Pt2SSe2Te [Pm], substitutional phosphorus impurity at the selenium site (P_Se) (site 1 of 2), 1 in 8 / DFT (PBE) (remark: doubtful: it includes the strain energy of another functional's geometry) / substitution energy: 0.34 eV
Al2B2N2AsP [P-6m2], substitutional selenium impurity at the phosphorus site (Se_P), 1 in 4 / SevenNet-0+D3(BJ) (machine-learned potential) / substitution energy: 0.59 eV
Ge2SiC [P3m1], substitutional magnesium impurity at the silicon site (Mg_Si), 1 in 9 / PET-OMat-S (machine-learned potential) / substitution energy: 0.88 eV
CdI2-type PtO2, substitutional bromine impurity at the oxygen site (Br_O), 1 in 18 / MACE-MPA-0+D3(BJ) (machine-learned potential) / substitution energy: 1.46 eV
GaN, substitutional silicon impurity at the nitrogen site (Si_N), 1 in 18 / DFT (PBEsol) (remark: doubtful: it includes the strain energy of another functional's geometry) / substitution energy: 5.82 eV
K2PtS2 [C2/m], substitutional gallium impurity at the platinum site (Ga_Pt), 1 in 7 / PET-OMat-S (machine-learned potential) / substitution energy: 0.71 eV
HfTiC2 [P4/mmm], substitutional fluorine impurity at the carbon site (F_C) (next to 2 Hf and 4 Ti), 1 in 16 / SevenNet-0 (machine-learned potential) / substitution energy: -3.80 eV
MgZn3O4 [I-42m], substitutional gallium impurity at the zinc site (Ga_Zn) (site 2 of 2), 1 in 12 / SevenNet-l3i5+D3(BJ) (machine-learned potential) / substitution energy: -0.46 eV
Si2CGe [P1], substitutional arsenic impurity at the germanium site (As_Ge) (site 3 of 3), 1 in 6 / PW91 (remark: doubtful: it includes the strain energy of another functional's geometry) / substitution energy: 0.10 eV
Hf3CN2 [P-3m1], substitutional boron impurity at the carbon site (B_C), 1 in 4 / BLYP (remark: doubtful: it includes the strain energy of another functional's geometry) / substitution energy: 0.89 eV
Pb3ZrTi2O9 [P4mm], F substituting for O (site 6 of 6), 1 in 18 / DFT (r2SCAN) / substitution energy: -0.29 eV
CsCl-type AlNi, substitutional gallium impurity at the aluminum site (Ga_Al), 1 in 16 / DFT (PBEsol) / substitution energy: 0.50 eV
Ta4SeS, substitutional phosphorus impurity at the sulfur site (P_S) in a sheet, 1 in 4 / DFT (PBE) / substitution energy: 0.21 eV
BaSnF4 [P4/nmm], substitutional gallium impurity at the tin site (Ga_Sn), 1 in 4 / MACE-MPA-0+D3(BJ) (machine-learned potential) / substitution energy: 0.83 eV
δ-Al3Ni2, substitutional gallium impurity at the aluminum site (Ga_Al) (11-fold site), 1 in 18 / r2SCAN+rVV10 (remark: doubtful: it includes the strain energy of another functional's geometry) / substitution energy: 0.29 eV
wurtzite AlN [P63mc], Ga substituting for Al, 1 in 24 / DFT (r2SCAN) / substitution energy: 2.06 eV
Mg5ZnO6 [Cmmm], Bi substituting for Mg (site 2 of 3), 1 in 10 / DFT-LDA (remark: doubtful: it includes the strain energy of another functional's geometry) / substitution energy: 8.21 eV
MgZnO2 [Pm], substitutional tin impurity at the magnesium site (Sn_Mg) (site 3 of 3), 1 in 6 / SevenNet-l3i5 (machine-learned potential) / substitution energy: 3.94 eV
3R-MoSe2, substitutional sulfur impurity at the selenium site (S_Se) (site 2 of 2), 1 in 24 / r2SCAN+D3(BJ) / substitution energy: -0.44 eV
PtCuAl3 [P3m1], Ag substituting for Pt, under +2% of biaxial strain in the (0001) plane, 1 in 9 / DFT (PBE) / substitution energy: 2.68 eV
In3As2Sb [Pm], substitutional germanium impurity at the antimony site (Ge_Sb) (site 1 of 2), 1 in 4 / DFT (PBE) / substitution energy: 0.69 eV
SnGe5N8 [R-3m], O substituting for N (next to 4 Ge), 1 in 16 / DFT (PBE) (remark: doubtful: it includes the strain energy of another functional's geometry) / substitution energy: -1.60 eV
Mg4Se3S [Pm-3m], substitutional antimony impurity at the sulfur site (Sb_S), 1 in 4 / r2SCAN+rVV10 (remark: doubtful: it includes the strain energy of another functional's geometry) / substitution energy: 4.15 eV
TaNbO5 [Pm], substitutional fluorine impurity at the oxygen site (F_O) (next to 2 Ta), 1 in 20 / DFT (PBEsol) / substitution energy: -0.63 eV